DFT results

B3LYP-D4/C-PCM gives the intermediate in the aqueous cleavage of the Ge-O bond of GeH2(GeH3)-OH (a cluster model of germanium) by F⁻ (3 further explicit waters, etchant at 1 mol/L, associative path; at this point: adduct) a d(Ge–O) for the bond to the leaving group of 1.953 Å, an interatomic distance between Ge and F in the new bond of 2.181 Å and a ∠(new ligand–central atom–leaving group) of 174 deg.
B3LYP-D4/C-PCM predicts that the first intermediate in the aqueous cleavage of the Ge-O bond of GeF3-OSiH3 (a cluster model of SiGe's oxide) by HCl (3 further explicit waters, etchant at 1 mol/L, its parts already together, associative path; at this point: adduct) has a d(Ge–O) for the bond to the leaving group of 1.798 Å, an interatomic distance between Ge and Cl in the new bond of 2.180 Å and a ∠(new ligand–central atom–leaving group) of 121 deg.